- TlOCl (thallium oxychloride) [P42/nmc]: r²SCAN+rVV10 net magnetic moment 0.00 μB per atom
- CaLa4N4H [I4/m]: r²SCAN+rVV10 volume 17.9 Å³ per atom
- Hf2IrPt5 [P-62m]: r2SCAN meta-GGA net magnetic moment 0.00 μB per atom
- Cs2LiAlCl6 [Fm-3m]: HSE06 hybrid DFT calculated least direct gap 5.39 eV